Calculated properties

formula & symmetry & system & theory & remark & shortest Cl-B interatomic distance [Å] & shortest Cl-Nb interatomic distance [Å] & off-center displacement of Cl from the vacancy at the nearest ideal Nb site [Å] \\
\hline
NbB2 & P6/mmm & Cl trapped at a vacancy of Nb, Cl next to 10 B and 2 Nb & r²SCAN & the real crystal is probably full of vacancies, unlike this ideal one & 2.21 & 2.46 & 0.74 \\